Calculated properties

formula	space group	system	functional	remark	result
Bi2Ti3O9	P3c1	-	r2SCANh	-	calculated energy band gap 3.6 eV
Ho6RuO12	R-3	-	DFT-HSE06	4f levels left out	calculated minimum vertical gap between the valence and conduction bands 1.00 eV
CdZnAs4	F222	-	r2SCAN with independent particles and HSE06's gap	-	variation of the optical absorption onset with polarisation 0.31 eV; IPA optical dielectric constant 12.99; theoretical maximum solar cell efficiency for a film 500 nm thick 17.4 %; abs. coeff. (589 nm) 6.63 per μm
LuBiTeO6	P212121	-	DFT-r2SCAN	-	decomposition energy (negative if stable) 31 meV atom⁻¹
Al10Si2O19	Pm	-	DFT-r2SCAN	-	magnetic moment 0.0 μB per atom
CuSbTeSe	P21/m	-	DFT-HSE06	-	cell volume per atom 27 Å3/atom
NaLiCdTe2	P3m1	-	r2SCAN+rVV10	-	shear modulus μ 14.2 GPa; Young's modulus 36.4 GPa
Mg4Pd5Sn4	P-43m	(110) surface	DFT-PBEsol	-	surface energy 1.0 J m⁻²
TaO(AsO4)	Cmc21	-	TASK	-	calculated TASK lowest direct band gap minus fundamental band gap 0.00 eV
TbB2C2	P4/mbm	-	DFT-PBEsol	-	electrical resistivity due to phonon scattering at 300 K along the least resistive direction 14.35 μΩ·cm; ratio of the largest to the smallest principal resistivity 1.02; electron-phonon resistivity at 77 K in the Ziman approximation 1.23 μΩ·cm; temperature coefficient of resistivity (TCR) due to electron-phonon scattering at 300 K 0.470 % per K; Drude relaxation time at 300 K 12.2 fs; ħω_p (PBEsol) 5.25 eV
Cu2HgSiTe4	I-42m	-	HSE06+D3	-	calculated energy band gap 0.9 eV
Na2LiAgAu2Se3	C2/m	-	r2SCANh	-	cell volume per atom 25 Å3/atom